First-principles data

Formula	Symmetry	System	Functional	Remark	Result
alpha-quartz SiO2	-	point defect Y_Si, charge 0, spin 1/2, about C1 symmetry, nucleus: O with 1 Si at 1.58 Å and 1 Y at 2.07 Å, 2.83 Å from the atom with the most spin	PBEsol on HSE06 geometries	-	¹⁷O isotropic hyperfine coupling constant -11.3 MHz; ¹⁷O dipolar hyperfine coupling T (A∥ = a_iso + 2T) -14.3 MHz; ¹⁷O NQCC -1.95 MHz; Voronoi spin population of the atom 0.093 electrons
m-HfO2	-	O_i–O_i, charge +1, spin 1/2, about C1 symmetry, nucleus: O with 3 Hf at 2.05 to 2.11 Å and 1 O at 2.25 Å, 2.25 Å from the atom with the most spin	r2SCAN on HSE06 geometries	in a test radical the isotropic part was over 25% off the all-electron value	¹⁷O isotropic hyperfine coupling constant -29.5 MHz; ¹⁷O dipolar hyperfine coupling T (A∥ = a_iso + 2T) -21.1 MHz
α-Al2O3	R-3c	vacancy of O, charge -1, spin 1/2, about C1 symmetry, nucleus: O with 4 Al at 1.84 to 1.95 Å, 3.15 Å from the atom with the most spin	DD-PBE0 on HSE06 geometries	this charge is never the stable one	¹⁷O isotropic hyperfine coupling constant -25.3 MHz; ¹⁷O dipolar hyperfine coupling T (A∥ = a_iso + 2T) -2.31 MHz; ¹⁷O NQCC 1.80 MHz; Voronoi spin population of the atom 0.022 electrons
InGaZnO4	P2/m	Sb on Ga's site, Ga and Zn ordered in rows, charge +1, spin 1/2, about Cs symmetry, nucleus: O with 1 Ga at 1.88 Å, 1 Sb at 2.02 Å and 1 Zn at 2.03 Å, 2.02 Å from the atom with the most spin, mean of 2 alike	PBEsol on HSE06 geometries	this charge is never the stable one	¹⁷O isotropic hyperfine coupling constant -142 MHz; ¹⁷O dipolar hyperfine coupling T (A∥ = a_iso + 2T) -17.6 MHz; ¹⁷O NQCC 5.27 MHz; Voronoi spin population of the atom 0.126 electrons